DFT results

La₂In₃Ge₂ (space group C2/m) was studied in r2SCAN meta-GGA, where its states at the Fermi level per eV per atom of its element (La 5d) equals 0.50, its states at the Fermi level per eV per atom of its element (La 4f) equals 0.085, its states at the Fermi level per eV per atom of its element (In 5s) equals 0.063, its states at the Fermi level per eV per atom of its element (In 5p) equals 0.24, its states at the Fermi level per eV per atom of its element (Ge 4s) equals 0.030 and its states at the Fermi level per eV per atom of its element (Ge 4p) equals 0.18.
La5Al2Sn5 (space group C2/m) was studied in r2SCAN meta-GGA, where its states at the Fermi level per eV per atom of its element (La 5d) equals 0.65, its states at the Fermi level per eV per atom of its element (La 4f) equals 0.064, its states at the Fermi level per eV per atom of its element (Al 3p) equals 0.18, its states at the Fermi level per eV per atom of its element (Sn 5s) equals 0.032 and its states at the Fermi level per eV per atom of its element (Sn 5p) equals 0.19.